4H-SiC, aluminum substituting for carbon, 4H, hexagonal C site, q=+4, 1 unpaired e⁻, Al in a vacancy–interstitial-like position, 1·10²⁰ defects per cm³, free-carrier scattering neglected by r2SCAN + T-matrix and Boltzmann transport (remark: this method missed its lab check on dopants that give free carriers; the defect's scattering is probably a little low; leaves out scattering by the defect's spin or reorientation; rough, as its electronic state depends on the k-points) => average inverse phonon lifetime due to defects at 2 THz 2.1 ns⁻¹, average inverse phonon lifetime due to defects at 3 THz 16 ns⁻¹, average inverse phonon lifetime due to defects at 4 THz 100 ns⁻¹, average inverse phonon lifetime due to defects at 6 THz 320 ns⁻¹, average inverse phonon lifetime due to defects at 8 THz 200 ns⁻¹, average inverse phonon lifetime due to defects at 12 THz 210 ns⁻¹
ZnInGaO4 (R3m, rhombohedral), erbium substituting for indium, modeled as ordered, uncharged defects at 1E20/cm³ by HSE06 (partly with r2SCAN force constants) + T-matrix and Boltzmann transport (remark: the same calculation in r2SCAN missed its lab check; the real, disordered material conducts heat much less well) => average inverse phonon lifetime due to defects at 2 THz 48 ns⁻¹